{"compound": "FeNiP4", "space_group": "P21", "method": "PBE", "calculated Eg (direct) [eV]": 0.50}
{"compound": "LiY2Si2", "space_group": "P4/mbm", "method": "r²SCAN, from the optical spectrum", "plasma frequency ωp of the free electrons [eV]": 3.10}